Crystal  Space group  System  Method  Ionization potential [eV]
rosiaite (lead metaantimonate)  -  (11-20) face, 10.8 Å film  DFT (PBEsol)  7.26
1T-tin diselenide  P-3m1, #164  2D slab, 1 layer  r2SCAN+rVV10  6.34
CdSn2Te3  P-3m1, #164  (10-10) face, 11.6 Å film  WC  4.64
H2Cd2O2BrCl  P3m1  (11-20) surface, 3.7 Å film  HSE06 hybrid DFT  8.35